Crystal  Symmetry  System  Functional  Distance between the Si-C neighbours that the load stretches most (at 34.1% shear strain) [Å]
SiC (silicon carbide)  #186  polytype 4H, shear plane (0001), shear direction [2$\bar{1}$$\bar{1}$0], other σ$_{ij}$ = 0  r²SCAN  2.005